Calculated properties

- (110) YHOSe surface (space group P2<sub>1</sub>/m), d<sub>slab</sub> = 12.5 Å: HISS electron affinity 1.5 eV
- (100) BaAuSn surface (space group Imm2), d<sub>slab</sub> = 4.9 Å: DFT (r2SCAN) electron affinity 2.6 eV
- ordered Hf<sub>0.75</sub>Ti<sub>0.25</sub>Se<sub>2</sub> (space group R-3m), sheet, 1L nanosheet: rev-vdW-DF2 electron affinity 5.4 eV
- NaSbS<sub>2</sub>, (001) film, roughly 11 Å in thickness, outermost Na sites occupied by Tl: DFT (r2SCAN) electron affinity 3.8 eV
- (010) Hg<sub>3</sub>STe<sub>2</sub> surface (space group Cmc2<sub>1</sub>), d<sub>slab</sub> = 11.5 Å: DFT-PBEsol electron affinity 4.6 eV
- Rb2HOBr (space group P21/m), (100) surface, 13.1 Å film: PBEsol+D3(BJ) electron affinity 1.2 eV
- (100) RbNaZnS<sub>2</sub> surface (space group C2/c), d<sub>slab</sub> = 10.1 Å: DFT (r2SCAN) electron affinity 2.9 eV
- AlSb (space group P42/mnm), (100) surface, 11.2 Å film: r2SCAN+D3(BJ) electron affinity 4.6 eV [lab value: AlSb (zincblende, F-43m): electron affinity = 3.65 eV]
- (010) Ga<sub>4</sub>BNP<sub>4</sub> surface (space group Cm), d<sub>slab</sub> = 7.2 Å: WC electron affinity 4.1 eV
- In<sub>2</sub>Te<sub>5</sub> (space group C2/m), sheet, layer count 2: DFT (LDA) electron affinity 4.3 eV
- (110) FeF<sub>2</sub> surface (space group C2/m), d<sub>slab</sub> = 9.2 Å: DFT (r2SCAN) (remark: not the ground state) electron affinity 3.9 eV
- (010) Sc<sub>3</sub>AsTe<sub>3</sub> surface (space group P2<sub>1</sub>/m), d<sub>slab</sub> = 7.9 Å: hybrid DFT (HSE06) (remark: doubtful: this k-mesh is coarse for a metal) electron affinity 4.3 eV